Calculated properties

We ran DFT-r2SCAN on barite-type BaSeO4 and found that its elongation of the equilibrium shape is 1.028, its flatness of the equilibrium shape is 1.15, its mean surface energy of the equilibrium shape is 0.41 J/m² and its formation energy of a 5 nm particle is -1.819 eV per atom. We ran DFT-r2SCAN on Y3Te2 (R-3m) and found that its volume is 31.1 Å³ per atom. We ran DFT-r2SCAN on the (210) surface of HfIrSi (Pnma) and found that its work function is 4.45 eV. When Fe3NiAs8 (P2/m) is calculated with DFT-r2SCAN, the density is 7.35 g/cm³, the energy above competing phases is 3 meV/atom, the cohesive energy is 3.64 eV/atom and the states at Fermi level is 0.22 per eV per atom. We ran DFT-HSE06 on Zn2Al3CrO8 (R-3m) and found that its calculated band gap is 5.24 eV. When InTa7O19 (P-6c2) is calculated with DFT-r2SCAN, the energy of formation is -2.96 eV per atom. When UCo2Ge2 (C2/m) is calculated with DFT-r2SCAN, the shear modulus is 56 GPa and the Young's modulus is 148 GPa. We ran DFT-r2SCAN on the (001) surface of LaNi2In (Pmma) (no spin) and found that its work function is 3.56 eV. When Sc3GeSe2 (001) (Immm) is calculated with DFT-r2SCAN, the work function is 2.94 eV. We ran DFT-r2SCAN on rhombohedral Th2Co17 and found that its density is 9.96 g/cm³, its energy above competing phases is -5 meV/atom, its cohesive energy is 4.91 eV/atom and its states at Fermi level is 1.02 per eV per atom. We ran DFT-r2SCAN on Mg15AuHf8O32 (P1) (remark: the magnetic order is undecided) and found that its largest atomic moment is 0.36 μB, its magnetisation is 0.02 T and its lead of parallel spins over the best other order is 0.0 meV per magnetic atom. When BiAl(BO3)2 (R-3) (temperature: 300) is calculated with self-consistent phonons (a learned potential corrected by r²SCAN, on DFT's structure as the potential relaxed it when warm), the lowest static frequency in the superlattice at 300 K by SCPH in a potential corrected to r2SCAN is 60 cm⁻¹, the static frequency of the softest mode that doubles the cell at 300 K by SCPH in a potential corrected to r2SCAN is 60 cm⁻¹, the static frequency of the lowest optical mode at Γ at 300 K by SCPH in a potential corrected to r2SCAN is 117 cm⁻¹, the static frequency of the lowest optical mode at Γ, if it's polar, at 300 K by SCPH in a potential corrected to r2SCAN is 117 cm⁻¹, the anharmonicity σ, with zero-point motion, at 300 K by SCPH in a potential corrected to r2SCAN is 0.22 and the volume at 300 K by SCPH in a potential corrected to r2SCAN is 10.29 Å³ per atom.